Simulation summary

Formula & Symmetry & Theory & Result \\
\hline
RhNi5Se8 & F-43m & DFT-r2SCAN & elastic tensor component C11 142 GPa; elastic tensor component C12 74.7 GPa; elastic tensor component C44 35.9 GPa \\
LaAu2GaGe & P4/nmm & DFT-r2SCAN & elastic tensor component C11 164 GPa; elastic tensor component C12 52.1 GPa; elastic tensor component C13 88.6 GPa; elastic tensor component C33 137 GPa; elastic tensor component C44 50.0 GPa; elastic tensor component C66 31.4 GPa \\
CoFeP2 & P21/m & DFT-r2SCAN & elastic tensor component C44 149 GPa; elastic tensor component C55 150 GPa; elastic tensor component C66 134 GPa; elastic tensor component C15 1.3 GPa; elastic tensor component C25 5.2 GPa; elastic tensor component C35 -1.0 GPa \\
ZnCaSrSbP & Cmc21 & r2SCAN+rVV10 & elastic tensor component C11 121 GPa; elastic tensor component C12 26.1 GPa; elastic tensor component C13 22.1 GPa; elastic tensor component C22 87.3 GPa; elastic tensor component C23 22.0 GPa; elastic tensor component C33 67.7 GPa \\
double perovskite TaHoEu2O6 & - & DFT-r2SCAN & elastic tensor component C11 245 GPa; elastic tensor component C12 130 GPa; elastic tensor component C13 93.5 GPa; elastic tensor component C22 258 GPa; elastic tensor component C23 88.0 GPa; elastic tensor component C33 280 GPa \\
TiEuO3Cl & C2/m & DFT-r2SCAN & elastic tensor component C11 180 GPa; elastic tensor component C12 78.2 GPa; elastic tensor component C13 64.3 GPa; elastic tensor component C22 198 GPa; elastic tensor component C23 51.7 GPa; elastic tensor component C33 115 GPa \\
CuPd4Y5 & P4/mmm & DFT-r2SCAN & elastic tensor component C11 140 GPa; elastic tensor component C12 66.8 GPa; elastic tensor component C13 69.8 GPa; elastic tensor component C33 134 GPa; elastic tensor component C44 31.8 GPa; elastic tensor component C66 33.0 GPa \\
CrSnB2O6 & P-1 & r2SCAN+U & elastic tensor component C44 53.6 GPa; elastic tensor component C55 64.8 GPa; elastic tensor component C66 104 GPa; elastic tensor component C14 -29.8 GPa; elastic tensor component C15 5.1 GPa; elastic tensor component C16 16.0 GPa \\
Ni4ZrSc2Ge4 & Immm & DFT-r2SCAN & elastic tensor component C44 86.0 GPa; elastic tensor component C55 84.6 GPa; elastic tensor component C66 97.4 GPa \\
MnCr2Si & Immm & DFT-r2SCAN & elastic tensor component C11 279 GPa; elastic tensor component C12 95.5 GPa; elastic tensor component C13 33.3 GPa; elastic tensor component C22 417 GPa; elastic tensor component C23 73.7 GPa; elastic tensor component C33 299 GPa \\
Al3AgCu4 & Pmma & DFT-r2SCAN & elastic tensor component C11 249 GPa; elastic tensor component C12 97.1 GPa; elastic tensor component C13 81.8 GPa; elastic tensor component C22 187 GPa; elastic tensor component C23 119 GPa; elastic tensor component C33 187 GPa \\
Pd4LaSrSi4 & P4/mmm & DFT-r2SCAN & elastic tensor component C11 186 GPa; elastic tensor component C12 67.5 GPa; elastic tensor component C13 86.5 GPa; elastic tensor component C33 169 GPa; elastic tensor component C44 65.2 GPa; elastic tensor component C66 42.3 GPa \\
Bi2OSe2 & P4/nmm & r2SCAN+rVV10 & elastic tensor component C11 129 GPa; elastic tensor component C12 68.8 GPa; elastic tensor component C13 38.2 GPa; elastic tensor component C33 74.5 GPa; elastic tensor component C44 10.1 GPa; elastic tensor component C66 74.8 GPa \\
ZrGaAl2 & I4/mmm & DFT-r2SCAN & elastic tensor component C11 198 GPa; elastic tensor component C12 107 GPa; elastic tensor component C13 42.5 GPa; elastic tensor component C33 219 GPa; elastic tensor component C44 92.7 GPa; elastic tensor component C66 139 GPa \\
SnPt2Ba5 & I4/mcm & DFT-r2SCAN & elastic tensor component C11 42.2 GPa; elastic tensor component C12 28.8 GPa; elastic tensor component C13 20.7 GPa; elastic tensor component C33 34.8 GPa; elastic tensor component C44 14.9 GPa; elastic tensor component C66 9.8 GPa \\
CuC5NH5Cl3 & P-1 & r2SCAN+rVV10 & elastic tensor component C45 9.5 GPa; elastic tensor component C46 -8.9 GPa; elastic tensor component C56 -4.5 GPa \\
clinopyroxene ScNaGe2O6 & - & DFT-r2SCAN & elastic tensor component C44 49.3 GPa; elastic tensor component C55 31.2 GPa; elastic tensor component C66 66.9 GPa; elastic tensor component C15 19.6 GPa; elastic tensor component C25 15.6 GPa; elastic tensor component C35 15.8 GPa \\
C20H14CdN16S2 & P-1 & r2SCAN+rVV10 & elastic tensor component C11 23.1 GPa; elastic tensor component C12 12.6 GPa; elastic tensor component C13 15.3 GPa; elastic tensor component C22 33.8 GPa; elastic tensor component C23 14.2 GPa; elastic tensor component C33 42.6 GPa \\
C16H18O6 & P-1 & r2SCAN+rVV10 & elastic tensor component C11 16.6 GPa; elastic tensor component C12 8.5 GPa; elastic tensor component C13 15.5 GPa; elastic tensor component C22 23.8 GPa; elastic tensor component C23 11.0 GPa; elastic tensor component C33 22.2 GPa \\
Sn2CoO5 & Cmcm & r2SCAN+U & elastic tensor component C11 255 GPa; elastic tensor component C12 127 GPa; elastic tensor component C13 101 GPa; elastic tensor component C22 276 GPa; elastic tensor component C23 97.0 GPa; elastic tensor component C33 275 GPa \\
C8H8HoNO9 & P-1 & r2SCAN+rVV10 & elastic tensor component C45 -3.4 GPa; elastic tensor component C46 1.0 GPa; elastic tensor component C56 -5.2 GPa \\
CuPt6W & P4/mmm & DFT-r2SCAN & elastic tensor component C11 420 GPa; elastic tensor component C12 160 GPa; elastic tensor component C13 224 GPa; elastic tensor component C33 397 GPa; elastic tensor component C44 146 GPa; elastic tensor component C66 67.7 GPa \\
CrBiO4F & C2/m & DFT-r2SCAN & elastic tensor component C46 -0.7 GPa \\
Sr2CuRuO6 & Cm & DFT-r2SCAN & elastic tensor component C11 246 GPa; elastic tensor component C12 94.3 GPa; elastic tensor component C13 103 GPa; elastic tensor component C22 250 GPa; elastic tensor component C23 88.8 GPa; elastic tensor component C33 254 GPa \\
Ag4YSr3 & P4/mmm & DFT-r2SCAN & elastic tensor component C11 57.9 GPa; elastic tensor component C12 29.4 GPa; elastic tensor component C13 25.5 GPa; elastic tensor component C33 60.1 GPa; elastic tensor component C44 16.7 GPa; elastic tensor component C66 19.9 GPa \\
Ti3Pt2Ga4 & C2/m & DFT-r2SCAN & elastic tensor component C46 -7.0 GPa \\
Ba3Se2S & Immm & r2SCAN+rVV10 & elastic tensor component C11 73.5 GPa; elastic tensor component C12 14.5 GPa; elastic tensor component C13 39.6 GPa; elastic tensor component C22 98.0 GPa; elastic tensor component C23 14.4 GPa; elastic tensor component C33 73.5 GPa \\
Sn3GaSr & C2/m & DFT-r2SCAN & elastic tensor component C11 70.6 GPa; elastic tensor component C12 26.7 GPa; elastic tensor component C13 12.2 GPa; elastic tensor component C22 70.6 GPa; elastic tensor component C23 34.5 GPa; elastic tensor component C33 75.1 GPa \\
GaPt6Zr & P4/mmm & DFT-r2SCAN & elastic tensor component C11 318 GPa; elastic tensor component C12 193 GPa; elastic tensor component C13 197 GPa; elastic tensor component C33 319 GPa; elastic tensor component C44 102 GPa; elastic tensor component C66 103 GPa \\
C5H10ClN3 & P21/c & r2SCAN+rVV10 & elastic tensor component C46 0.8 GPa \\
Rb2CuV2O4(PO4)2 & P21/c & DFT-r2SCAN & elastic tensor component C44 36.9 GPa; elastic tensor component C55 14.6 GPa; elastic tensor component C66 25.6 GPa; elastic tensor component C15 6.4 GPa; elastic tensor component C25 4.8 GPa; elastic tensor component C35 5.9 GPa \\
Pt2PdSb2 & R-3m & DFT-r2SCAN & elastic tensor component C11 173 GPa; elastic tensor component C12 129 GPa; elastic tensor component C13 101 GPa; elastic tensor component C33 213 GPa; elastic tensor component C44 46.3 GPa; elastic tensor component C14 12.0 GPa \\